PBE predicts that Na2BiSbS3Se (Pmm2) (2 + 2 superlattice) has an average nearest-neighbor distance around Sb (CN = 6) of 2.827 angstrom.